First-principles data

At the r2SCAN level, cubic Ca₂AuBi in #225 shows a Bader charge on Au of -1.27 e.